First-principles data

formula  symmetry  method  shear modulus μ [GPa]  Young modulus [GPa]
Co3In2O8  C2/m  PBEsol  69  185